{"formula": "FrAmTe2", "sg": "R-3m", "xc": "r²SCAN+rVV10", "spontaneous magnetization [T]": 0.42, "spin polarization at the Fermi level [%]": 100}